monoclinic Na3Pa2NpN6 [#12], 237Np Mössbauer spectrum | r2SCAN | isomer shift against NpAl2 (Np) -27 mm/s